{"formula": "α-cristobalite SiO2(101) slab with 4.9 single Si–OH groups per square nanometer of surface", "case": "reaction O-GeCl3* + NH3 → O-GeCl2(NH2)* + HCl (co-reactant's ligand exchange; following O-H* + GeCl4 → O-GeCl3* + HCl; the grafted Ge is bonded to one O of the surface), simulation cell of area 1.63 nm²", "xc": "RPBE//r2SCAN+rVV10", "remark": "not checked against measurements", "adsorption energy before reaction (negative if bound) [eV]": -0.29, "reaction energy (from the separated reactants to the separated products) [eV]": 0.25, "reaction energy (from the separated reactants to the adsorbed products, before desorption) [eV]": 0.14, "desorption energy of the gaseous product [eV]": 0.11}